Task: estimate the DFT (LDA) result for GaInO2 [P4mm, no. 99].
Answer: ΔEf -1.35 eV/atom

Q: What does DFT-PBE give for Al9FeHg3Si5 [P-62m, no. 189]?
A: The ΔEf is 0.06 eV/atom.

Q: What does WC give for HfNbO8Zr2 [I-4, no. 82] (remark: doubtful: it includes the strain energy of another functional's geometry)?
A: The ΔEf is -3.31 eV/atom.

Task: estimate the PBE+D3(BJ) result for Se8Sn2TiZr [P2/m, no. 10].
Answer: ΔEf -0.74 eV/atom